Simulation summary

* Cu1 Rh1 Se4 [P2/m, #10], zinc at the copper position (Zn(Cu)), 1-in-4 replacement: WC electronic DOS in a window of about ±0.4 eV centered on the Fermi energy 0.330 states/eV per atom